Computed values

compound, symmetry, case, theory, remark, result
first intermediate in the aqueous cleavage of the Si-O bond of Si(OH)3-OHf(OH)3 (a cluster model of a silicate of Hf) by OH⁻, -, "3 further explicit waters, etchant at 1 mol/L, associative path; at this point: adduct", B3LYP-D4/C-PCM, -, Si-O distance (bond to the leaving group) 1.717 Å
HfAu, P4/nmm, r2SCAN structure, PBEsol, -, "product ρλ of resistivity and mean free path (constant mean free path, along a) 12.3 ×10⁻¹⁶ Ω m²; product ρλ of resistivity and mean free path (constant mean free path, along c) 20.5 ×10⁻¹⁶ Ω m²; product ρλ of resistivity and mean free path (constant mean free path, from the conductivity's mean over directions) 14.2 ×10⁻¹⁶ Ω m²"
the aqueous oxidation of the Si-Si bond of Si(OH)3-SiH3 (a cluster model of silicon) by peracetic acid with HF, -, "3 further explicit waters, etchant at 1 mol/L, its parts already together, multistep oxidation", ωB97M-V/SMD//B3LYP-D4, this method missed its lab check; the change with temperature is unreliable, "Gibbs energy barrier at 80 °C (largest rise from the reactants or any minimum reached first) 93.2 kJ/mol; log10 of the Eyring rate per bond in s⁻¹ (80 °C, 1 mol/L of preassociated etchant) -0.9"
the reaction CH3C(CH3)CH3* → CH3C(CH2)CH3* + H* on Al-terminated RuAl(100), -, -, RPBE//rev-vdW-DF2, not checked against measurements, reaction energy (each species adsorbed separately) 0.42 eV
α-cristobalite SiO2(101) with 4.9 Q³ silanols/nm², -, "C atom (in a molecule with no bond to the surface; bonded to H and 2 C; one of 5 alike) of intact adsorbed aniline, coverage 0.61 per nm²", PBEsol ΔSCF on r²SCAN+rVV10 geometries, not checked against measurements, "core-level C 1s binding-energy shift (relative to C bonded to H and 2 C in gaseous aniline, 1.39 and 1.39 Å from its heavy neighbours) 0.11 eV"
glassy InGaZnO4, -, "Zn atom (with a share of the trapped electrons; neighbours O at 2.02, 2.04 and 2.08 Å; nearest metal In at 2.63 Å; 2.39 Å from the defect) at interstitial H (charge -1; as a hydroxyl; nearest metals Ga at 2.2 Å, Zn at 2.4 Å, Ga at 2.4 Å, In at 2.9 Å and Ga at 3.0 Å)", r2SCAN, "a learned potential made the glass; metals trap two of the electrons, and in HSE06 such forms are almost never as stable as charge +1; includes a lasting rearrangement of the glass", gain of s electrons in the atom's sphere (relative to the same atom without the defect) 0.08
α-Al2O3, -, "selenium-for-oxygen substitution, net spin 1 μB at charge +3 and 0 μB at charge +2, in a metastable form at charge +3", HISS, one charge is never the lowest (negative U); this method missed its lab check, transition level above valence band (+3/+2) 1.65 eV; transition level below conduction band (+3/+2) 7.79 eV
the gas-phase dissociation GaMe(Me-amd) → GaMe + Me-amd, -, "Me-amd: N,N'-dimethylacetamidinato", B2GP-PLYP-D3(BJ)//ωB97X-D3(BJ), not checked against measurements, bond dissociation energy at 0 K 2.45 eV
F adatom on Mo(110), -, -, r²SCAN+rVV10, -, distance to the nearest Mo atom (at its lowest site) 2.13 Å; height above the clean surface's outermost atom (at its lowest site) 1.48 Å; Bader charge (at its lowest site) -0.75 e; magnitude of its Hirshfeld spin moment (at its lowest site) 0.00 μB
"lithium- and niobium-codoped wurtzite GaN, with 8.33% and 8.33% of cation sites occupied, respectively", -, "stress-free, one quasi-random Ga40Li4Nb4N48 cell, uniform polarization reversal through the layered hexagonal structure", HSE06 on r²SCAN+rVV10 geometries, not checked against measurements, switching barrier 272.5 meV per formula unit
wurtzite GaN doped with 16.7% Er on the cation sites, -, "stress-free, one quasi-random Ga40Er8N48 cell", r²SCAN+rVV10, -, density 6.811 g/cm³; effective polar phonon frequency (perpendicular to c) 524 cm-1; effective polar phonon frequency (along c) 472 cm-1
amorphous Ga-Zn oxide (Ga:Zn = 5:1), -, "O atom (bonded to 3 Ga; 3.73 Å from the defect) at interstitial H (charge +1; as a hydroxyl; nearest metals Ga at 2.5 Å, Ga at 2.5 Å, Zn at 2.5 Å, Zn at 2.5 Å and Ga at 2.6 Å)", HSE06 on r²SCAN geometries, such values missed their lab check; a learned potential made the glass; includes a lasting rearrangement of the glass, quadrupole coupling C_Q of ¹⁷O 5.40 MHz